DFT results

Compound; Symmetry; System; Method; Remark; Result
Sc2NiSb; Amm2; -; OFR2; -; cell volume per atom 19.7 Å3/atom
NbIrSi; F-43m; on the lattice of NbIrGe; optB88-vdW; without LO-TO splitting; highest optical phonon frequency at Γ 251 cm⁻¹
AlAsGeSe; P3m1; using the AlAsSiSe cell parameters; HSE06+D3; -; calculated band gap 1.50 eV
AgCuCdSiSe4; I-4; -; r²SCAN; -; electron band mass 0.10 m_0